cubic Laves phase ZrMo2 by DFT (LDA) => DOS within ~0.2 eV of E_F 0.543 states/eV per atom